First-principles data

- trigonal BaSi2 (P-3m1), face: (0 0 1): r²SCAN surface energy γ of the (001) face with its energetically favored termination 0.91 J/m^2